When PdCu3(100) (Pm-3m) on a Ni2Si(100) (Pnma) substrate is calculated with r²SCAN+rVV10, the work of separation is 3.71 J/m², the shortest distance across is 2.39 Å and the contact potential is 0.16 eV.

We ran r²SCAN+rVV10 on a film of Al3Sc(111) on Sn-terminated Zr2SnC(0001) and found that its work of separation is 2.10 J/m², its work of adhesion (at most twice the metal's surface energy) is 2.10 J/m², its contact angle is 67 degrees and its spacing is 2.50 Å.